Simulation summary

r2SCAN predicts that a (10-1)-oriented surface of intermetallic TaW$_{3}$Ir$_{4}$Pt$_{4}$ (space group C2/m) has an E$_{vac}$ − E$_{F}$ of 5.2 eV.
r2SCAN gives a (10-10)-oriented surface of manganese cobalt arsenide MnCoAs$_{2}$ (space group P-3m1) an E$_{vac}$ − E$_{F}$ of 5.0 eV.
PBEsol gives a (010)-oriented surface of intermetallic Sr$_{3}$NiCu$_{2}$ (space group Cmcm) (without spin polarization) an E$_{vac}$ − E$_{F}$ of 2.3 eV.
LDA predicts that the (0001) surface of CoIr2 (space group P63/mmc) has an E$_{vac}$ − E$_{F}$ of 5.8 eV.
r2SCAN gives a (11-21)-oriented surface of molybdenum aluminum silicide MoAlSi (space group P3$_{2}$12) an E$_{vac}$ − E$_{F}$ of 4.5 eV.
r2SCAN gives a (11-22)-oriented surface of silver titanium sulfide AgTi$_{3}$S$_{6}$ (space group P-31m) an E$_{vac}$ − E$_{F}$ of 5.6 eV.
r2SCAN predicts that a (310)-oriented surface of iron cobalt silicide FeCo$_{2}$Si$_{3}$ (space group P2$_{1}$2$_{1}$2$_{1}$) has an E$_{vac}$ − E$_{F}$ of 5.0 eV.
r2SCAN gives a (10-10)-oriented surface of zirconium copper nitride Zr$_{2}$CuN (space group P6$_{3}$/mmc) an E$_{vac}$ − E$_{F}$ of 3.7 eV.
r2SCAN gives a (100)-oriented surface of intermetallic Ni$_{2}$CuAl (space group I4/mmm) (without spin polarization) an E$_{vac}$ − E$_{F}$ of 4.7 eV.
r2SCAN gives the (113) surface of Sc2ZrWOs4 (space group P4/mmm) an E$_{vac}$ − E$_{F}$ of 4.0 eV.
r2SCAN predicts that a (105)-oriented surface of intermetallic TiV$_{2}$Tc$_{2}$ (space group I4/mmm) has an E$_{vac}$ − E$_{F}$ of 4.7 eV.
r2SCAN gives the (010) surface of BaSrGe3 (space group Cmcm) an E$_{vac}$ − E$_{F}$ of 2.2 eV.